We ran r2SCAN on the 24 Ga atoms in amorphous InGaZnO4 (cooled at 3 K/ps) (defect-free, quenched sample 8) (remark: such values missed their lab check; a learned potential made the glass) and found that its mean size of the quadrupole coupling C_Q of ⁷¹Ga (over all) is 14.6 MHz, its mean size of the quadrupole coupling C_Q of ⁷¹Ga (over the 16 bonded to 4 O) is 15.7 MHz and its mean size of the quadrupole coupling C_Q of ⁷¹Ga (over the 7 bonded to 5 O) is 12.4 MHz.